DFT results

formula & space group & system & method & remark & result \\
\hline
Ir$_2$Mn & Cmmm & - & LDA (VWN) & - & DOS near E$_F$ (about ±0.2 eV) 1.059 states/eV per atom; spin polarization near the Fermi level 25.54 %; largest local magnetic moment (spin contribution) 2.450 Bohr magnetons \\
ordered Hf$_{0.5}$Ti$_{1.5}$Cu & P4mm & - & OFR2 & - & DOS near E$_F$ (about ±0.2 eV) 0.543 states/eV per atom \\
ZnPd$_5$Ti & P4/mmm & - & DFT (PBEsol) & - & DOS near E$_F$ (about ±0.2 eV) 0.736 states/eV per atom; polycrystalline shear modulus in the Voigt-Reuss-Hill approximation 64.14 GPa; Young's modulus (Voigt–Reuss–Hill average) 170.2 GPa; single-crystal elastic constant C11 239.6 GPa; single-crystal elastic constant C12 116.9 GPa; single-crystal elastic constant C13 144.5 GPa \\
PdLa$_2$Si$_3$ & Pmm2 & +2% (001) biaxial strain & r2SCAN meta-GGA & - & DOS near E$_F$ (about ±0.2 eV) 0.393 states/eV per atom; E(ε) − E(0) 9.063 meV/atom; average in-plane stress (σ$_{xx}$ + σ$_{yy}$)/2 (tensile > 0) 3.176 GPa \\
Al$_5$CoLa & P4/mmm & at 1.5 GPa & DFT (PBEsol) & - & DOS near E$_F$ (about ±0.2 eV) 0.274 states/eV per atom \\
Au$_3$Ir & Pm$\bar{3}$m & - & MS2 & doubtful & DOS near E$_F$ (about ±0.2 eV) 0.838 states/eV per atom \\
NiRh$_2$Co & I$\bar{4}$m2 & - & AM05 & - & DOS near E$_F$ (about ±0.2 eV) 1.830 states/eV per atom; mean Fermi velocity ⟨v$_F$⟩ 2.258 10⁵ m/s; spin polarization near the Fermi level -9.00 %; largest local magnetic moment (spin contribution) 1.635 Bohr magnetons \\
HfBC & P6$_3$/mmc & - & rev-vdW-DF2 & - & DOS near E$_F$ (about ±0.2 eV) 0.365 states/eV per atom \\